DFT results

ordered Ta₃Se₀.₅S₀.₅ in Pm3̄ was studied in r²SCAN (remark: doubtful: the cell and its end members may not have kept one structure), where its enthalpy of mixing ΔH_mix from the Pm3̄n end members Ta₃Se and Ta₃S equals 6.333 meV atom⁻¹.